[rigid-ion Morse (force field)] Mg3Zn5O8 (Cm), -1.5% biaxial strain in the (100) plane: strain energy per atom = 2.944 meV per atom, mean in-plane stress σ∥ (positive = tensile) = -2.731 GPa